1. MgBr2·6H2O in C2/m: r²SCAN+rVV10 electron effective mass at 8° from the normal to the bc plane 0.41 m_e, electron effective mass perpendicular to that direction 0.43 m_e
2. Au2NbTa2 in I4/mmm: DFT (r2SCAN) ⟨V_Bader⟩(Ta) 16.2 Å^3, ⟨V_Bader⟩(Nb) 16.2 Å^3, ⟨V_Bader⟩(Au) 19.7 Å^3